Simulation summary

- InGaZnO4 (amorphous, low density, 4.75 g/cm³), O atom (bonded to 1 In, 1 Ga and 2 Zn; 3.99 Å from the defect) at interstitial H (charge +1; as a hydroxyl; nearest metals Ga at 2.4 Å, In at 2.6 Å, Zn at 2.8 Å, Ga at 3.2 Å and Zn at 3.3 Å): HSE06 on r2SCAN geometries (remark: such values missed their lab check; a learned potential made the glass) oxygen-17 quadrupolar coupling C_Q 2.04 MHz